RbNa2BO3 in Pmmn, Si substituting for B, 1 in 4 by PBE => net μ_spin per cell 1 μ_B, largest atomic spin magnetic moment 0.145 μ_B
brucite-type H₂NiO₂, 2D slab, 3 monolayers by HSE06 => valence band maximum below the vacuum level 4.28 eV